At the LAK on r²SCAN geometries level, a Zn atom (bonded to 4 O at 1.91 to 1.99 Å) in low-density amorphous InGaZnO4 (4.75 g/cm³) (sample 3, generated by quenching, no defect introduced) (remark: such values missed their lab check; a learned potential made the glass; the sign means little, as η is near 1) shows a ⁶⁷Zn quadrupole coupling C_Q (eQV_zz/h) of 22.2 MHz.
At the r2SCAN level, a Zn atom (bonded to 4 O at 1.90 to 2.05 Å) (the lower in coupling of 2 such) in amorphous In-Zn oxide (In:Zn = 1:3) (defect-free, quenched sample 3) (remark: such values missed their lab check; a learned potential made the glass) shows a ⁶⁷Zn quadrupole coupling C_Q (eQV_zz/h) of -26.5 MHz and a quadrupolar asymmetry parameter ηQ of 0.32.
According to LAK on r²SCAN geometries, a Zn atom (bonded to 4 O; to 5 O without the defect; 3.18 Å from the defect) at an O vacancy holding two H (charge 0; as two H on metals; the missing O was bonded to 2 Ga and 1 Zn; nearest metals Zn at 1.9 Å, Ga at 1.9 Å, Ga at 2.1 Å, Ga at 3.0 Å and Ga at 3.1 Å) in amorphous indium gallium zinc oxide with an atomic ratio of In:Ga:Zn = 1:1:4 (remark: such values missed their lab check; a learned potential made the glass; includes a lasting rearrangement of the glass) has a ⁶⁷Zn quadrupole coupling C_Q (eQV_zz/h) of -11.6 MHz.
According to r2SCAN, a Zn atom (bonded to 4 O at 1.95 to 2.10 Å) in amorphous In-Ga-Zn oxide (In:Ga:Zn = 1:1:2) (defect-free, quenched sample 6) (remark: such values missed their lab check; a learned potential made the glass) has a ⁶⁷Zn quadrupole coupling C_Q (eQV_zz/h) of 23.9 MHz and a quadrupolar asymmetry parameter ηQ of 0.69.
According to LAK on r²SCAN geometries, a Zn atom (bonded to 3 O; to 4 O without the defect; 1.98 Å from the defect) at an O vacancy (charge 0; the missing O was bonded to 1 Ga and 3 Zn; nearest metals Zn at 1.5 Å, Ga at 1.7 Å, Zn at 2.0 Å, Zn at 3.1 Å and Zn at 3.2 Å) in amorphous Ga-Zn oxide (Ga:Zn = 1:2) (remark: such values missed their lab check; a learned potential made the glass) has a ⁶⁷Zn quadrupole coupling C_Q (eQV_zz/h) of -35.4 MHz.
According to r2SCAN, a Zn atom (bonded to 4 O and 1 H; to 4 O without the defect; 1.77 Å from the defect) at interstitial H (charge -1; as H on metal; nearest metals Ga at 1.7 Å, Zn at 1.8 Å, Ga at 2.2 Å, Ga at 2.6 Å and In at 3.5 Å) in amorphous In-Ga-Zn oxide (In:Ga:Zn = 1:3:6) (remark: such values missed their lab check; a learned potential made the glass; usually not the lowest form at this charge) has a ⁶⁷Zn quadrupole coupling C_Q (eQV_zz/h) of 22.9 MHz and a quadrupolar asymmetry parameter ηQ of 0.34.
At the r²SCAN with semicore states level, a Zn atom (bonded to 5 O at 1.92 to 2.25 Å) in amorphous indium gallium zinc oxide with an atomic ratio of In:Ga:Zn = 4:2:3 (sample 6, generated by quenching, no defect introduced) (remark: such values missed their lab check; a learned potential made the glass) shows a ⁶⁷Zn quadrupole coupling C_Q (eQV_zz/h) of -16.8 MHz.
According to LAK on r²SCAN geometries, a Zn atom (bonded to 4 O; 3.59 Å from the defect) at an O vacancy (charge 0; the missing O was bonded to 3 Ga; nearest metals Ga at 1.4 Å, Ga at 1.6 Å, Ga at 3.3 Å, Zn at 3.3 Å and Zn at 3.3 Å) in amorphous indium gallium zinc oxide with an atomic ratio of In:Ga:Zn = 1:3:2 (remark: such values missed their lab check; a learned potential made the glass) has a ⁶⁷Zn quadrupole coupling C_Q (eQV_zz/h) of -9.8 MHz.
At the r²SCAN with semicore states level, a Zn atom (bonded to 4 O at 1.90 to 2.05 Å) in amorphous indium gallium zinc oxide with an atomic ratio of In:Ga:Zn = 2:1:1 (sample 2, generated by quenching, no defect introduced) (remark: such values missed their lab check; a learned potential made the glass; the sign means little, as η is near 1) shows a ⁶⁷Zn quadrupole coupling C_Q (eQV_zz/h) of -17.0 MHz.
According to r2SCAN, a Zn atom (bonded to 4 O; 2.86 Å from the defect) at interstitial H (charge +1; as a hydroxyl; nearest metals Ga at 2.3 Å, Zn at 2.6 Å, Ga at 2.7 Å, Zn at 2.9 Å and Zn at 3.1 Å) in amorphous oxide of Ga and Zn in the atomic ratio 1:5 (remark: such values missed their lab check; a learned potential made the glass) has a ⁶⁷Zn quadrupole coupling C_Q (eQV_zz/h) of 6.6 MHz and a quadrupolar asymmetry parameter ηQ of 0.77.
At the r2SCAN level, a Zn atom (bonded to 4 O; 2.59 Å from the defect) at an O vacancy holding two H (charge 0; as two H on metals; the missing O was bonded to 4 In; nearest metals In at 2.1 Å, In at 2.2 Å, In at 2.2 Å, In at 2.3 Å and Zn at 3.5 Å) in amorphous oxide of In and Zn in the atomic ratio 1:1 (remark: such values missed their lab check; a learned potential made the glass) shows a ⁶⁷Zn quadrupole coupling C_Q (eQV_zz/h) of 23.2 MHz and a quadrupolar asymmetry parameter ηQ of 0.63.
According to HSE06 on r²SCAN geometries, a Zn atom (bonded to 4 O at 1.93 to 2.03 Å) in amorphous indium gallium zinc oxide with an atomic ratio of In:Ga:Zn = 3:1:2 (sample 2, generated by quenching, no defect introduced) (remark: such values missed their lab check; a learned potential made the glass) has a ⁶⁷Zn quadrupole coupling C_Q (eQV_zz/h) of -14.6 MHz.